According to DFT-PBEsol, Hf₂Nb₂Al₃ [P6/mmm] has a resistivity at 300 K of 61.5 μΩ cm.